Computed values

## low cristobalite (SiO2), Ga-on-Si substitution, 1/8 substitution
PBE results
cell parameter a: 5.183 angstrom
c-axis lattice parameter: 7.162 angstrom
average nearest-neighbor distance at the 4-coordinate dopant site: 1.833 angstrom
ΔV/V (per-atom volumes): 4.321 %

## ZrTi3N4 [C2/m]
PET-OMat-S (machine-learned potential) results
E_form: -1.75 eV/atom

## Mg2GeO4 [Fd-3m], neutral Ge vacancy, 28-atom cell
LDA results
remark: doubtful: the cell, or its vacuum, may be too small for this result
largest local spin magnetic moment μ_spin: 0.745 μB

## InGaSe2 [R3m]
LDA results
remark: without LO-TO splitting
top zone-centre optical mode: 271 cm⁻¹

## frankdicksonite (BaF2), (1 1 1) surface, film 10.8 angstroms in thickness
PBEsol results
remark: doubtful: it includes the strain energy of another functional's geometry
surface energy γ: 0.32 J/m²
observed: surface energy = 0.28 J/m² ((111) face, extrapolated to 0 K, cleavage or contact angle)

## TiSiC2 [R3m], neutral antisite C on the Ti sublattice, simulation box of 64 atoms
HSE06 results
calculated largest eigenvalue gap in the neighborhood of the Fermi level: 1.875 eV
calculated HOMO-LUMO energy gap ΔE_HL: 1.875 eV

## Pb4SSeTe2(0 1 0) [C2/m], film 11.0 angstroms in thickness
PBEsol results
valence band maximum below the vacuum level: 4.51 eV

## HfSnS4 [P3m1], P substituting for S (site 3 of 4), 1 in 16
rev-vdW-DF2 results
remark: doubtful
energy of substitution: 2.77 eV

## CaB3C3 [R3m], Ce-on-Ca substitution, 1/4 substitution
PBE results
remark: doubtful: it includes the strain energy of another functional's geometry
energy of substitution: -0.94 eV

## Sr3AsBr3 [Pm-3m], neutral interstitial Br, simulation box of 28 atoms
r2SCAN results
largest host-atom relaxation distance: 1.605 angstrom

## LiIn(1 1 0) [Pm-3m], film 18.9 angstroms in thickness
optB86b-vdW results
remark: doubtful: it includes the strain energy of another functional's geometry
surface energy γ: 0.54 J/m²

## ScZrCo4 [F-43m], neutral Sc-on-Co antisite, 24-atom cell
LDA results
electronic DOS in a window of about ±0.4 eV centered on the Fermi energy: 1.192 states/eV per atom

## GeBi2Se2Te2 [R3m], sheet, 1 layer
rev-vdW-DF2 results
⟨d_NN⟩: 2.923 angstrom
z_max − z_min of the atomic positions: 11.01 angstrom
cell parameter a: 4.185 angstrom

## CoCuGa3(11-20) [P3m1], film 6.2 angstroms in thickness
PBE results
surface energy γ: 1.11 J/m²

## Al2NP(11-20) [R3m], film 8.6 angstroms in thickness
PBE results
CBM depth below vacuum: 4.27 eV

## Sc2GaAlS6 [R3]
HSE06 results
calculated largest eigenvalue gap in the neighborhood of the Fermi level: 2.527 eV
calculated HOMO-LUMO energy gap ΔE_HL: 2.527 eV

## cubic InAs [F-43m], neutral In-site vacancy, simulation box of 32 atoms
PBE results
remark: doubtful
total spin moment m_s of the cell: 0.495 μB
largest local spin magnetic moment μ_spin: 0.018 μB

## In2Al2S5O [C2], Sn-on-In substitution, 25% Sn doping
PBEsol results
cell parameter a: 10.76 angstrom
lattice parameter b: 6.179 angstrom
c-axis lattice parameter: 6.413 angstrom
average nearest-neighbor distance at the 6-coordinate dopant site: 2.626 angstrom
ΔV/V (per-atom volumes): 1.358 %

## MoW2GeSi5 [Cm]
PET-OMAD-S (machine-learned potential) results
compression modulus: 206 GPa

## PtSi4 [P4/nbm], neutral Pt vacancy, 40-atom cell
PBE results
mean outward relaxation of the nearest neighbours around the defect: -0.244 angstrom
largest host-atom relaxation distance: 0.247 angstrom

## GeSi2C2Sn(11-20) [P3m1], film 5.2 angstroms in thickness
PBEsol results
remark: doubtful: the gap is so narrow that the bands may be crossed or inverted
calculated min. direct gap: 0.106 eV

## Ti4C3N [R-3m], O-on-N substitution, 1/4 substitution
PBE results
electronic DOS in a window of about ±0.4 eV centered on the Fermi energy: 0.240 states/eV per atom

## GeC [P63/mmc], 2D form, layer count 5
rSCAN results
CBM depth below vacuum: 4.39 eV

## ZrTi2H3 [Ama2], neutral Ti vacancy (site 1 of 2), 24-atom cell
PBE results
mean outward relaxation of the nearest neighbours around the defect: -0.135 angstrom
largest host-atom relaxation distance: 0.213 angstrom